DFT results

Q: What does DFT-r2SCAN give for boron substituting for oxygen in ζ-niobium pentoxide (Wyckoff position 8f, coordinated by 2 Nb at 1.94 Å on average)?
A: The minimum B–O interatomic distance in charge state +5 is 1.35 Å, the B displacement from the ideal lattice site, charge state +5 is 1.84 Å, the minimum B–O interatomic distance in charge state +4 is 1.37 Å and the B displacement from the ideal lattice site, charge state +4 is 1.85 Å.